Computed values

We ran r²SCAN on the PdZn/3C-SiC(001) interface and found that its interface energy is 0.76 J/m².
When the TaV2/Ge(111) interface is calculated with r²SCAN, the interface energy is 0.22 J/m².
We ran r²SCAN on the YH2/6H-SiC(0001) interface and found that its interface energy is 1.52 J/m².
When the ScNi2Ga/Cd2SeTe(001) interface is calculated with r²SCAN, the interface energy is -0.07 J/m².